WS2, doped with 10^20.7 cm⁻³ Nb, grown at 1100 °C with anion share 0.55
functional: r2SCAN
log₁₀ of the hole density in cm⁻³: 20.70
acceptor energy level: 0.110 eV
log10 of the solid solubility limit in atoms/cm³: 20.73
supersaturation Δμ: -0.0198 eV